DFT results

Calculations on POF3* → PF2O* + F* on Rh(100) with r2SCAN+rVV10//rev-vdW-DF2 (remark: the same calculation in rev-vdW-DF2 missed its lab check) yield an activation barrier relative to the adsorbed reactant of 0.19 eV and a transition-state energy referenced to the vapour-phase reactant of -0.87 eV.